Calculated properties

Ni2ZrAl (Fm-3m) was studied in r²SCAN+rVV10, where its cohesive energy equals 5.49 eV per atom.